Simulation summary

Within HSE06 on r2SCAN geometries, an O atom (bonded to 1 In, 1 Ga and 1 Zn; 2.95 Å from the defect) at an O vacancy holding one H (charge -1; as H on metal; the missing O was bonded to 2 Ga and 1 Zn; nearest metals Ga at 1.9 Å, Zn at 2.1 Å, Ga at 2.7 Å, Ga at 3.1 Å and Zn at 3.4 Å) in amorphous InGaZnO4 (a-InGaZnO4) (remark: such values missed their lab check; a learned potential made the glass; it may ionize in a larger cell; metals trap two of the electrons, and in HSE06 such forms are almost never as stable as charge +1) is found to have a ¹⁷O NMR quadrupolar coupling parameter C_Q of 3.87 MHz.